First-principles data

DD-PBE0 on HSE06 geometries run on zinc-blende gallium arsenide in F-43m, no. 216, Ga-site Co (Co_Ga), q = -1, S = 3/2, approximately Td symmetry finished: integrated spin density summed over all As sites = 0.46 electrons, integrated spin density summed over all Co sites = 2.33 electrons, integrated spin density summed over all Ga sites = 0.21 electrons